Computed values

Calculations on an ordered alloy with Mg on 1 of 16 Si sites in elemental silicon in Fd-3m (neutral Si15Mg cell of symmetry F-43m, in tension along [111], other stresses relaxed) with HSE06 on r2SCAN geometries (remark: not checked against measurements; a rough estimate, from a coarse k-mesh; earlier instabilities weren't tested) yield an ideal strength in tension, estimated at the strain where the r2SCAN stress peaks of 16.3 GPa.
Calculations on C in Fd-3m (under a constant hydrostatic tension of 2 GPa, in tension along [111], other stresses relaxed, stress and strain counted from the hydrostatic state) with RPBE (remark: not checked against measurements) yield an ideal tensile strength (first maximum of the true stress) of 77.0 GPa and a critical engineering strain εc at peak tensile stress of 12.5 %.
With r²SCAN, we obtain for trisilicon tetranitride in P63/m (β-Si3N4-type structure, in tension along [10-11], other stresses relaxed) (remark: this method missed its lab check) an ideal tensile strength (first maximum of the true stress) of 64.3 GPa and a ratio of theoretical strength to Young's modulus (σth/E) of 0.194.
With HSE06 on r2SCAN geometries, we obtain for an ordered alloy with Sc on 1 of 8 Ga sites in gallium monoarsenide in F-43m (neutral Ga7ScAs8 cell of symmetry F-43m, in tension along [111], other stresses relaxed) (remark: not checked against measurements; a rough estimate, from a coarse k-mesh; earlier instabilities weren't tested) an ideal strength in tension, estimated at the strain where the r2SCAN stress peaks of 10.7 GPa.
Calculations on an ordered alloy with B on 1 of 6 Al sites in aluminium nitride in P63mc (wurtzite structure, neutral Al5BN6 cell of symmetry P31m, in tension along [0001], other stresses relaxed) with r²SCAN (remark: not checked against measurements; earlier instabilities weren't tested; the crystal gives way abruptly) yield an ideal tensile strength (first maximum of the true stress) of 28.1 GPa and a critical engineering strain εc at peak tensile stress of 8.8 %.
Calculations on silicon(IV) oxide in P3121 (α-quartz structure, in tension along [10-10], other stresses relaxed) with HSE06 on r2SCAN geometries (remark: the same calculation in r2SCAN missed its lab check; another distortion may set in much earlier) yield an ideal strength in tension, estimated at the strain where the r2SCAN stress peaks of 69.8 GPa.
With GGA-PBEsol, we obtain for aluminium in Fm-3m (in tension along [111], other stresses relaxed) (remark: the same calculation in r2SCAN missed its lab check; in r2SCAN an instability sets in before the peak) an ideal tensile strength (first maximum of the true stress) of 11.8 GPa.
Calculations on nickel monoaluminide in Pm-3m (in tension along [100], other stresses relaxed) with RPBE (remark: the same calculation in r2SCAN missed its lab check; in r2SCAN an instability sets in before the peak) yield an ideal tensile strength (first maximum of the true stress) of 36.0 GPa.
With r²SCAN, we obtain for tungsten silicide in I4/mmm (C11b structure, in tension along [001], other stresses relaxed) (remark: this method missed its lab check; in r2SCAN an instability sets in before the peak) an ideal tensile strength (first maximum of the true stress) of 39.2 GPa and a ratio of theoretical strength to Young's modulus (σth/E) of 0.071.
With RPBE, we obtain for BN in F-43m (in tension along [100], other stresses relaxed) (remark: the same calculation in r2SCAN missed its lab check; in r2SCAN an instability sets in before the peak) an ideal tensile strength (first maximum of the true stress) of 172.3 GPa.
Calculations on a perfect crystal of fcc Cu (pulled normal to (310) at 0 K with the lateral lattice held and no shear, in its smallest cell, which allows no slip) with GGA-PBEsol (remark: not checked against measurements) yield a maximum normal stress in a first-principles tensile test of 24.9 GPa.
With RPBE, we obtain for elemental rhodium in Fm-3m (in tension along [111], other stresses relaxed) (remark: the same calculation in r2SCAN missed its lab check; in r2SCAN an instability sets in before the peak) an ideal tensile strength (first maximum of the true stress) of 34.4 GPa.
Calculations on gallium sesquioxide in C2/m (β-gallia-type structure, axes b < c < a, β = 104°, in tension along [100], other stresses relaxed) with r²SCAN (remark: this method missed its lab check) yield an ideal tensile strength (first maximum of the true stress) of 12.1 GPa and a ratio of theoretical strength to Young's modulus (σth/E) of 0.073.
With RPBE, we obtain for an ordered alloy with B on 1 of 16 Ge sites in germanium in Fd-3m (neutral Ge15B cell of symmetry F-43m, in tension along [111], other stresses relaxed) (remark: not checked against measurements; earlier instabilities weren't tested) an ideal tensile strength (first maximum of the true stress) of 11.0 GPa, a critical engineering strain εc at peak tensile stress of 15 % and a change in ideal tensile strength relative to the pure host of 0.9 %.
Calculations on elemental ruthenium in Fm-3m (in tension along [100], other stresses relaxed) with r²SCAN (remark: this method missed its lab check; in r2SCAN an instability sets in before the peak) yield an ideal tensile strength (first maximum of the true stress) of 49.3 GPa and a ratio of theoretical strength to Young's modulus (σth/E) of 0.145.
With HSE06 on r2SCAN geometries, we obtain for gallium mononitride in P63mc (wurtzite structure, in tension along [10-11], other stresses relaxed) (remark: the same calculation in r2SCAN missed its lab check) an ideal strength in tension, estimated at the strain where the r2SCAN stress peaks of 37.9 GPa.